PdAs2 (palladium diarsenide) (C2/c, #15) by TASK → hole mass (harmonic mean over directions) 0.244 m_e
InSb3STe3Se2 (Cm, #8) by HSE06+D3(BJ) → calculated band gap 0.9 eV
SrSnO3 (strontium stannate) (Cmcm, #63), -1.6% uniaxial strain along [100] by rigid-ion Morse (force field) → energy relative to the unstrained cell 2.948 meV/atom, uniaxial stress, positive in tension -4.452 GPa
CdBe3Te4 (Cm, #8) by RS-DDH → calculated band gap 2.6 eV
Ru2PtIn (I4/mmm) by SCAN → density of states within about 0.2 eV of the Fermi level 0.927 states/eV per atom, mean Fermi velocity 3.150 10⁵ m/s
SrGdAu2Ga2 (P-3m1) by MACE-MPA-0 (machine-learned potential) (remark: without LO-TO splitting) → highest zone-center phonon 160 cm-1
In4AsSb3 (P-4m2, #115) by DFT-PBEsol → formation energy -0.1 eV/atom
BaPdGe3 (I4mm) by DFT-HSE06 → lowest optical phonon at the zone centre (negative if imaginary) 98.69 cm⁻¹
AuMnSc2C (P4/mmm, #123), at 4 GPa by AM05 (remark: not the ground state) → magnetic moment 0.4 μB/atom
Al3PdSc2 (R-3m, #166) by DFT-r2SCAN → formation energy -0.8 eV/atom
MgGaAlSeS2Te (P1), -0.8% biaxial strain in the (001) plane by PET-OMat-S+D3(BJ) (machine-learned potential) → energy relative to the unstrained cell 0.451 meV/atom, mean in-plane stress, positive in tension -0.359 GPa
Pt4Si3Ge (R3m, #160) by PET-OMAD-S (machine-learned potential) → volume 15 Å³/atom
PdHfGe2 (P4/mmm, #123) by DFT-r2SCAN (remark: without LO-TO splitting) → highest zone-center phonon 206 cm-1
TiIrHgAl (F-43m) by rev-vdW-DF2 → density of states within about 0.2 eV of the Fermi level 0.510 states/eV per atom, mean Fermi velocity 2.443 10⁵ m/s
SnHf2SSe5 (P3m1, #156), +2.4% uniaxial strain along [11-20], other dimensions held by rVV10 → lowest optical phonon at the zone centre (negative if imaginary) 16.33 cm⁻¹
Zn4S3Se (Cm, #8) by DFT-r2SCAN (remark: without LO-TO splitting) → highest zone-center phonon 325 cm-1
Zn2CdMgTe4 (R3m, #160) by MACE-MPA-0 (machine-learned potential) → bulk modulus 39 GPa
CsOsF6 (cesium hexafluoroosmate(V)) (R-3, #148), +3% uniaxial strain along [1-100] by DFT-r2SCAN → magnetic moment 0.4 μB/atom
rock-salt zirconium carbide, -1.5% biaxial strain in the (110) plane by LDA+SOC → density of states within about 0.2 eV of the Fermi level 0.150 states/eV per atom, mean Fermi velocity 5.310 10⁵ m/s
TlAgTe (Cmcm, #63) by DFT-r2SCAN → density 8.462 g/cm³, mean distance to the nearest neighbour 3.092 Å, lattice constant a 4.629 Å, lattice constant b 15.68 Å, lattice constant c 4.755 Å, shortest distance from Ag to another atom 2.922 Å
In6P3AsSb2 (P3m1, #156), -1% uniaxial strain along [1-100] by PET-OMat-S (machine-learned potential) (remark: without LO-TO splitting) → highest zone-center phonon 296 cm-1
GaNiCaSr (R3m, #160) by SevenNet-l3i5 (machine-learned potential) → formation energy -0.3 eV/atom
CoMn2Ge (F-43m, #216), -3% biaxial strain in the (001) plane, other dimensions held by rSCAN (remark: doubtful: the run may have ended in a false, metastable or unconverged electronic or spin state) → density of states within about 0.2 eV of the Fermi level 0.789 states/eV per atom, mean Fermi velocity 3.111 10⁵ m/s, spin polarisation near the Fermi level -51.04 %, largest spin moment on one atom 3.570 μB
V2AgGa (P4/mmm) by WC → density of states within about 0.2 eV of the Fermi level 0.970 states/eV per atom, mean Fermi velocity 3.041 10⁵ m/s
Hf4Te3Se (C2, #5) by DFT-r2SCAN → volume 23 Å³/atom
CsCl-type PdLi, +3% biaxial strain in the (111) plane, other dimensions held by DFT-PBEsol (remark: without LO-TO splitting) → highest zone-center phonon 387 cm-1
cinnabar-type cadmium telluride (P3_121, #152) by Stillinger-Weber (force field) → lowest optical phonon at the zone centre (negative if imaginary) 16.74 cm⁻¹
TiMg6O8 (Fm-3m, #225), +1.5% uniaxial strain along [001], other dimensions held by DFT-r2SCAN → lowest optical phonon at the zone centre (negative if imaginary) 185.8 cm⁻¹
InIrFeZr (F-43m, #216) by DFT-HSE06 (remark: without LO-TO splitting) → highest zone-center phonon 235 cm-1
Ga3NAs2 (P3m1), +1.2% biaxial strain in the (10-10) plane by MACE-MPA-0 (machine-learned potential) → energy relative to the unstrained cell 1.910 meV/atom, mean in-plane stress, positive in tension 1.313 GPa
YLi2RbCl6 (R-3, #148) by r2SCAN+D3(BJ)-ATM → static dielectric constant 7
Si2S3O (C2) by HSE12s → volume 21 Å³/atom